Mo self-diffusion along the Σ9 (221)[1-10] symmetric tilt grain boundary in bcc Mo; RPBE (remark: the same calculation in r2SCAN missed its lab check); migration barrier of the Mo vacancy (along [1-10]): 0.05 eV; migration barrier of the Mo vacancy (along [11-4]): 1.52 eV; migration barrier of the Mo self-interstitial (along [1-10]): 0.69 eV; migration barrier of the Mo self-interstitial (along [11-4]): 1.42 eV